Task: estimate the r2SCAN+U result for Sr₂YCoO₅ (C2/m, #12).
Answer: heat of formation -2.82 eV/atom

Q: What does r2SCAN+rVV10 give for BiIrO3 (R-3)?
A: The heat of formation is -0.89 eV/atom.

Task: estimate the r2SCAN+U result for lammerite (copper arsenate) (P2₁/c, #14).
Answer: heat of formation -1.13 eV/atom
In the lab, it shows a formation enthalpy of -1522.6 kJ/mol (298 K).

Q: What does r2SCAN give for Ga5Si (Cmce)?
A: The heat of formation is 0.05 eV/atom.

Task: estimate the r2SCAN result for Ti3Cr3GaGe2 (Pnma).
Answer: heat of formation -0.37 eV/atom

Task: estimate the r2SCAN result for Hf7Si (C2/m).
Answer: heat of formation -0.24 eV/atom

Task: estimate the HSE06 result for BaCaRe₂O₆ (P4₂/nmc, #137).
Answer: heat of formation -2.11 eV/atom

Q: What does r2SCAN+rVV10 give for Ag₃Sn₅Bi₂ (P3m1, #156)?
A: The heat of formation is 0.02 eV/atom.

Q: What does r2SCAN give for GaSiO₂ (P1, #1)?
A: The heat of formation is -2.21 eV/atom.

Task: estimate the r2SCAN result for Mo₉Ge (P1̄, #2).
Answer: heat of formation -0.01 eV/atom

Task: estimate the r2SCAN+rVV10 result for Ga2TaSe5 (Pc).
Answer: heat of formation -0.75 eV/atom

Q: What does r2SCAN give for Ba₂V₂Se₅ (P1̄, #2)?
A: The heat of formation is -1.58 eV/atom.

Q: What does r2SCAN give for Y₃CuO₅ (P6₃/mmc, #194)?
A: The heat of formation is -3.08 eV/atom.

Q: What does r2SCANh give for Ag₂ScInTe₄ (I4̄, #82)?
A: The heat of formation is -0.63 eV/atom.

Q: What does r2SCAN+rVV10 give for Ge5OSe4 (P63/mmc)?
A: The heat of formation is -0.21 eV/atom.

Task: estimate the r2SCAN result for Sr₃LaWN₅ (P2₁/c, #14).
Answer: heat of formation -1.21 eV/atom